Simulation summary

Calculations on the (11-20) face of CoCu3Al6 (space group P3m1) (4.1 Å slab) with r²SCAN+rVV10 yield an E_vac − EF of 4.68 eV.